DFT results

[GGA-PBEsol] Ti4Ir3 (P-1), neutral Ir vacancy (site 3 of 3), 28-atom cell, Ti-rich: formation energy = 0.48 eV
[GGA-PBEsol] Ta4CuTe4Se4 (No. 119), neutral Cu self-interstitial, 26-atom supercell, referenced to the pure elements: formation energy = 0.30 eV
[GGA-PBEsol] Co3PdNi2 (No. 187), neutral Co vacancy (next to 6 Co, 3 Ni and 3 Pd), 54-atom supercell, referenced to the pure elements: formation energy = 1.56 eV
[r²SCAN] TiMoAl4 (No. 119), neutral Al vacancy (next to 8 Al and 4 Mo), 48-atom supercell, referenced to the pure elements: formation energy = 1.51 eV
[DFT-LDA] Sn3Si13 (Cm), neutral Sn-on-Si antisite (site 3 of 13), 48-atom cell, Sn-rich (remark: doubtful: it includes the strain energy of another functional's geometry): formation energy = 0.00 eV
[r2SCAN+SOC] HfTaNb (No. 156), neutral Nb vacancy, 27-atom supercell, referenced to the pure elements (remark: doubtful: it includes the strain energy of another functional's geometry): formation energy = 2.37 eV
[MACE-MPA-0 (machine-learned potential)] hP16-WB3 (No. 194), neutral W vacancy (site 1 of 2), supercell size: 48 atoms, chemical potential limit: B-rich: formation energy = 1.73 eV
[GGA-PBEsol] Hf4IrZn3 (No. 47), neutral N interstitial, 32-atom supercell, referenced to the pure elements: formation energy = -1.90 eV
[AM05] Hf3ZrN4 (P-6m2), neutral Hf vacancy (site 2 of 2), 32-atom cell, from the pure elements (remark: doubtful: it includes the strain energy of another functional's geometry): formation energy = 4.42 eV
[MACE-MPA-0+D3(BJ) (machine-learned potential)] cubic CeO2, neutral O vacancy, supercell size: 48 atoms, chemical potential limit: O-rich: formation energy = 2.76 eV
[HSE] Sr2CoZnO2Se2 (Cm), neutral Co vacancy, 32-atom cell, from the pure elements (remark: doubtful: it includes the strain energy of another functional's geometry): formation energy = 4.76 eV
[GGA-PBEsol] NbZn2Ga (P4/mmm), neutral Zn-on-Nb antisite, 32-atom cell, from the pure elements: formation energy = 2.35 eV